First-principles data

Compound & System & Theory & Remark & C_Q(¹⁷O) [MHz] \\
\hline
low-density a-InGaZnO$_{4}$ (ρ = 4.75 g/cm³) & O atom (bonded to 1 In, 1 Ga and 1 Zn at 1.86 to 2.09 Å), quenched, defect-free, sample ID 8 & LAK on r2SCAN geometries & such values missed their lab check; a learned potential made the glass & 4.63 \\